| compound | space group | functional | remark | result |
|---|---|---|---|---|
| orthorhombic Ti6Sn5 | - | r2SCAN | - | states at the Fermi level per eV per atom of its element (Ti 3d) 1.01; states at the Fermi level per eV per atom of its element (Sn 5s) 0.014; states at the Fermi level per eV per atom of its element (Sn 5p) 0.18 |
| tetragonal Cs2PtNpO6 | #139 | r2SCAN | - | electrons per atom (filled shells, Np 5f) 3.7; band centre from the valence band top (filled shells, Np 5f) -1.72 eV; electrons per atom (filled shells, O 2p) 4.7; band centre from the valence band top (filled shells, O 2p) -2.99 eV |
| SrMg14VO16 | Pmmm | r2SCAN+U | - | field gradient Vzz (Sr) -13.1 ×10²¹ V/m²; field gradient's asymmetry (Sr) 0.20; quadrupole coupling size (Sr) 96.8 MHz; highest NQR line (Sr) 16.1 MHz; field gradient Vzz (V) -7.28 ×10²¹ V/m²; field gradient's asymmetry (V) 0.08 |
| tetragonal Mg7InSn2 | #139 | r2SCAN | - | colour CIELAB (L*) 84; colour CIELAB (a*) -1; colour CIELAB (b*) -4; colour CIELAB (C*) 5 |
| K2Eu(CO3)2 | R-3m | HSE06 | - | theoretical band gap 2.5 eV |
| monoclinic Zr5W | #8 | r2SCAN | - | mean Bader charge (Zr) 0.40 e; mean Bader charge (W) -1.99 e |
| triclinic As2OS2 | #1 | r2SCAN+rVV10 | - | mean electron effective mass 0.34 electron masses |
| trigonal Mg4NiO4(OH)2 | #164 | r2SCAN+U+rVV10 shifted to the HSE06 gap | - | refractive index at 589 nm (across c) 1.73; refractive index at 589 nm (along c) 1.75 |
| cubic LuCu5 | - | r2SCAN | - | absorption of a small sphere in water (400 to 700 nm) 20 μm²/μm³; absorption of a small sphere in water (700 to 1350 nm) 6.5 μm²/μm³ |
| rhombohedral Ba3PrRhO6 | #167 | HSE06 | 4f levels left out | theoretical band gap 3.5 eV |
| hexagonal Ca3ZnAl3Ge2 | #189 | r2SCAN | - | states at the Fermi level per eV per atom of its element (Ca 3d) 0.26; states at the Fermi level per eV per atom of its element (Zn 3d) 0.022; states at the Fermi level per eV per atom of its element (Al 3p) 0.32; states at the Fermi level per eV per atom of its element (Ge 4s) 0.052; states at the Fermi level per eV per atom of its element (Ge 4p) 0.22 |
| tetragonal Ta3Mn2Rh | #123 | r2SCAN | - | field gradient Vzz (Mn) 0.49 ×10²¹ V/m²; field gradient's asymmetry (Mn) 0.00; quadrupole coupling size (Mn) 3.93 MHz; highest NQR line (Mn) 1.18 MHz; field gradient Vzz (Rh) -2.85 ×10²¹ V/m²; field gradient's asymmetry (Rh) 0.00 |
| orthorhombic V3Fe5 | #65 | r2SCAN | - | absorption of a small sphere in water (400 to 700 nm) 9.8 μm²/μm³; absorption of a small sphere in water (700 to 1350 nm) 5.1 μm²/μm³ |
| Cs2RbCd2Cl7 | I4/mmm | r2SCAN+rVV10 | - | distance to the next valence band 0.00 eV |
| monoclinic MgNi6Al3 | #11 | r2SCAN | - | resistivity times mean free path along worst axis 23.5 ×10⁻¹⁶ Ω m² |
| hexagonal AuInO2 | #194 | r2SCAN | - | field gradient Vzz (In) 9.69 ×10²¹ V/m²; field gradient's asymmetry (In) 0.00; quadrupole coupling size (In) 181 MHz; highest NQR line (In) 30.1 MHz; field gradient Vzz (O) 4.70 ×10²¹ V/m²; field gradient's asymmetry (O) 0.00 |